First-principles data

Compound; Symmetry; Case; observed; Functional; Result
Li2VF5; C2/c; -; -; r2SCAN+U; "maximum local moment m_max 1.52 Bohr magnetons; saturation magnetization 0.00 T; energy gain of the FM state over the most stable alternative spin configuration -1 meV per magnetic atom"
Hf₂Zr₂O; P4/mmm; -; -; r²SCAN; "D_calc 9.98 g/cm3; energy relative to competing phases 55 meV per atom; cohesive energy of the solid 6.55 eV per atom; D(EF) 0.67 per eV per atom"
tin sesquiselenide; P-3m1; -; -; r²SCAN; "shear modulus G 15 GPa; Young's modulus (Y) 37 GPa"
Hg₂SnSe₄; I-4; -; -; r²SCAN; heat of formation -0.33 eV per atom
Cs₂CdSnTe₄; I-42m; -; -; r2SCAN+rVV10; net magnetic moment μ 0.00 μ_B/atom
RuGa₂; P4/mmm; -; -; r²SCAN; "D_calc 7.97 g/cm3; energy relative to competing phases 88 meV per atom; cohesive energy of the solid 4.33 eV per atom; D(EF) 0.35 per eV per atom"
Mn2Pd3; Cmmm; -; -; r²SCAN; bulk modulus K 147 GPa
YZrFe₄; F-43m; -; -; r²SCAN; "maximum local moment m_max 2.56 Bohr magnetons; saturation magnetization 0.86 T; Fermi-level spin polarization magnitude 16 %"
wurtz-stannite Cu₂CdSiS₄; -; -; band gap 2.45 eV (wurtz-stannite, 300 K, indirect); HSE06, with r2SCAN's spin-orbit correction; calculated bandgap of the PV cell absorber 2.37 eV
HfCuSn; P6₃mc; -; -; r²SCAN; heat of formation -0.30 eV per atom
Fe₄AlSi₃; R3; -; -; r²SCAN; "maximum local moment m_max 1.57 Bohr magnetons; saturation magnetization 0.70 T; Fermi-level spin polarization magnitude 69 %; energy gain of the FM state over the most stable alternative spin configuration 30 meV per magnetic atom"
MoZn₇; Fm-3m; compare: mixture; -; RPBE against the same mixture relaxed again; energy above the competing-phase mixture (RPBE) 4 meV per atom